compound  symmetry  theory  G [GPa]  Young's modulus (Y) [GPa]
Fe2Rh3Al  P-3m1  r2SCAN  86  228
Hf2Al3C4  P63/mmc  r2SCAN  169  398
Ag2AsBiNi2O12V2  C2/c  r²SCAN+U  36  97
Ge2SeCl2  R3m  r²SCAN+D4  10  26
Sr2SnO4  P-62m  r2SCAN  58  150
AuGe3La2  P-6m2  r2SCAN  35  92
BiIn2K2Sb  P4/nmm  PBEsol  5  15
CdGa2GeAs4  I-4  r²SCAN+rVV10  38  96